## fluorinated wurtzite ZnO(0001), with 5.6 bridging F per nm², recoil ejection of ZnF from the surface, kick along the outward normal to the group ZnF as a whole with ligands that it shared with its neighbours, which has 3 Zn-O, 1 Zn-F and 2 F-Zn bonds to the surface and whose Zn lies 1.10 Å below the highest atom, 1.08 nm² cell at 0 K, one trajectory after a recoil of 6.233 eV, the departing fragment being the kicked atoms with any ligands that hung on them, less any that have broken away
r2SCAN molecular dynamics results
remark: may be off, as the trajectory didn't conserve energy well
force pulling the departing fragment back at t = 14.95 fs: 3.38 eV/Å
force pulling the departing fragment back at t = 31.02 fs: 3.21 eV/Å
force pulling the departing fragment back at t = 51.93 fs: 2.28 eV/Å
force pulling the departing fragment back at t = 75.93 fs: 1.17 eV/Å
force pulling the departing fragment back at t = 111.93 fs: 0.72 eV/Å
force pulling the departing fragment back at t = 150.93 fs: 1.03 eV/Å

## low-cristobalite SiO2(101) with 4.9 single silanol groups per nm², then 2.5 HCl per nm² added, recoil ejection of H3O from the surface, kick along the outward normal to the group H3O as a whole, which has no covalent bonds to the surface and whose O lies 0.99 Å below the highest atom, 1.63 nm² cell at 0 K, one trajectory after a recoil of 1.678 eV, the departing fragment being the kicked atoms with any ligands that hung on them, less any that have broken away
r2SCAN molecular dynamics results
remark: may be off, as the trajectory didn't conserve energy well
force pulling the departing fragment back at t = 13.3 fs: 0.46 eV/Å
force pulling the departing fragment back at t = 26.8 fs: 0.47 eV/Å
force pulling the departing fragment back at t = 40.48 fs: 0.63 eV/Å
force pulling the departing fragment back at t = 57.08 fs: 0.33 eV/Å
force pulling the departing fragment back at t = 76.22 fs: 0.95 eV/Å
force pulling the departing fragment back at t = 96.54 fs: 0.01 eV/Å

## initially bare monoclinic HfO2(-111), then modified (O replaced by 2 Br: 3.1 per nm²), recoil ejection of HfBr2 from the surface, kick along the outward normal to the group HfBr2 as a whole with ligands that it shared with its neighbours, which has 4 Hf-O and 3 Br-Hf bonds to the surface and whose Hf lies 2.50 Å below the highest atom, 1.31 nm² cell at 0 K, one trajectory after a recoil of 30.62 eV, the departing fragment being the kicked atoms with any ligands that hung on them, less any that have broken away
r2SCAN molecular dynamics results
force pulling the departing fragment back at t = 114 fs: 5.47 eV/Å
force pulling the departing fragment back at t = 137.74 fs: 2.87 eV/Å
force pulling the departing fragment back at t = 168.04 fs: -2.23 eV/Å
force pulling the departing fragment back at t = 197.65 fs: 3.53 eV/Å
force pulling the departing fragment back at t = 233.07 fs: 3.01 eV/Å
force pulling the departing fragment back at t = 271.27 fs: 2.59 eV/Å